amorphous form of InGaZnO4, Zn atom (bonded to 4 O; to 5 O without the defect; 2.49 Å from the defect) at an O vacancy holding one H (charge +1; as H on metal; the missing O was bonded to 2 In and 2 Zn; nearest metals Zn at 1.9 Å, In at 2.0 Å, In at 2.4 Å, Zn at 2.5 Å and Zn at 3.8 Å) | DFT-r2SCAN (remark: not checked against measurements; a learned potential made the glass; without the cell's charged background, about 0.2 eV higher per unit of positive charge; with the core hole its sign may differ) | initial-state Zn 1s core-level binding energy shift relative to the Zn average in the defect-free film: 0.49 eV | Zn 1s binding energy shift without final-state effects, relative to the same atom in the absence of the defect: 0.55 eV